We ran r2SCAN meta-GGA on a (100)-oriented surface of orthorhombic Ag₃PS₄ (silver thiophosphate) (No. 31) (11.3 Å thick layer) and found that its specific surface energy is 0.32 J/m².